Simulation summary

DFT (PBE) run on TiW4 in C2/m (remark: doubtful: it includes the strain energy of another functional's geometry) finished: enthalpy of formation = -0.05 eV per atom
MACE-MPA-0 (machine-learned potential) run on BiSi2TaO8 in No. 119 finished: cell volume per atom = 11.9 A^3/atom
DFT (r2SCAN) run on Ge5SnN8 in No. 6, +0.5% (100) biaxial strain (remark: doubtful) finished: direction-averaged hole mass m_h (harmonic mean) = 8.345 m_0
revTPSS run on γ-P3N5 in No. 44, -2.4% (001) biaxial strain finished: electron effective mass m* = 0.95 m_0
DFT (LDA) run on marcasite FeS2 in No. 58, +1.6% [001] uniaxial strain, lateral dimensions fixed finished: ΔE vs. the undeformed cell = 3.400 meV/atom, uniaxial stress σ (positive in tension) = 5.506 GPa
DFT (LDA) run on SnZnSeTe in No. 123 finished: electronic DOS in a window of about ±0.2 eV centered on the Fermi energy = 0.294 states/eV per atom, mean Fermi velocity ⟨v_F⟩ = 7.355 10⁵ m/s, Hill shear modulus = 28.37 GPa, E_Hill = 73.82 GPa, elastic modulus C11 = 110.6 GPa, elastic modulus C12 = 58.76 GPa
rev-vdW-DF2 run on SnGeO2 in No. 8 finished: enthalpy of formation = -1.24 eV per atom
DFT (PBE) run on InAlN2 in No. 31, under 3 GPa finished: distance from In to its farthest first-shell neighbor = 2.182 Å, relative volume change = -1.888 %
PW91 run on Ni4InGe in No. 187 finished: electronic DOS in a window of about ±0.2 eV centered on the Fermi energy = 0.622 states/eV per atom
PET-OMat-S (machine-learned potential) run on Pt2PdSi in No. 11 finished: min. optical phonon freq. at Γ (imag. as negative) = 54.96 1/cm
MACE-MPA-0 (machine-learned potential) run on ScB3N4 in No. 187 (remark: doubtful: it includes the strain energy of another functional's geometry) finished: enthalpy of formation = 0.10 eV per atom
DFT (LDA) run on CoCu in No. 187, uniaxial strain ∥ [11-20]: -1% finished: cell volume per atom = 10.6 A^3/atom
PET-OMAD-S (machine-learned potential) run on YSc2InN4 in Cm finished: cell volume per atom = 12.3 A^3/atom
DFT (PBEsol) run on NaCoZr2F11 in No. 12, uniaxial strain ∥ [010]: +2% finished: maximum atom-resolved spin moment = 2.561 Bohr magnetons, uniaxial stress σ (positive in tension) = 2.397 GPa
DFT (r2SCAN) run on Co4C2AsCl in No. 187 finished: enthalpy of formation = 0.20 eV per atom
EAM (force field) run on Al2Cu in No. 123 finished: E − E(I4/mcm) = 200.4 meV/atom